Computed values

At the HSE06 ΔSCF on r²SCAN geometries level, an O atom (neighbours Ga at 1.82 Å (which has 4 O), Zn at 1.95 Å (4 O), In at 2.08 Å (5 O)) in amorphous InGaZnO4 of low density (4.75 g/cm³) (defect-free, quenched sample 4) (remark: not checked against measurements; a learned potential made the glass) shows an O 1s core-level shift (CLS) from the mean O binding energy in the pristine film of 0.18 eV.
At the PBEsol ΔSCF on r²SCAN+rVV10 geometries level, an O atom (in C5CrO5; bonded to C and Cr) of reacted Cr(CO)6 (split into C5CrO5 (on Al and Ru) and CO (on Al and Ru)) on pristine RuAl (110) facet (coverage 1.00 per nm²) (remark: not checked against measurements; other products may be lower) shows an O 1s binding energy plus the adsorbate-free surface's work function minus the 1s binding energy of O bonded to C in gaseous Cr(CO)6 of -3.97 eV.